Computed values

* NaSbBr3F (space group P-1): HSE06, on the structure from r2SCAN HSE06 electronic dielectric constant 3.62
* trigonal Au3CsS2 (space group P-3m1, #164): HSE06, on the structure from r2SCAN+rVV10 HSE06 electronic dielectric constant 5.19